At the r2SCAN+rVV10 with HSE06 band edges level, Pm-3m LuPd(110) on Pnma InSbS3(001) (remark: this method failed a lab check: a barrier's change between two metals on one substrate) shows a Schottky barrier to the conduction band of 0.17 eV and a Schottky barrier to the valence band of 1.98 eV.
At the r2SCAN+rVV10 level, P63/mmc WSe2(0001) on P-3m1 CaMg2Sb2(10-11) shows a work of interfacial separation of 0.33 J m⁻², a minimum distance across the interface d<sub>min</sub> of 2.84 Å and an interfacial dipole of 0.03 eV.